First-principles data

At the HSE06 on r²SCAN geometries level, an In atom (neighbours O at 2.10, 2.12, 2.15, 2.23 and 2.36 Å; nearest metal Ga at 3.05 Å; 2.17 Å from the defect) with the most spin in its sphere at an O vacancy (charge +1; the missing O was bonded to 3 In and 1 Ga; nearest metals In at 2.1 Å, In at 2.2 Å, In at 2.3 Å, Ga at 2.3 Å and Ga at 3.3 Å) in amorphous InGaZnO4 (remark: not checked against measurements; a learned potential made the glass; it may ionize in a larger cell; this method's Ga and In couplings were 30 to 70% too small in two measured radicals; the isotropic part lacks core polarization; this form is never the stable one in HSE06) shows a ¹¹⁵In isotropic hyperfine coupling constant of 1926 MHz, a smallest-magnitude eigenvalue of the In-115 hyperfine matrix of 1875 MHz, an A_mid(¹¹⁵In) (hyperfine principal value of intermediate magnitude) of 1878 MHz and a principal ¹¹⁵In hyperfine coupling constant of greatest magnitude of 2024 MHz.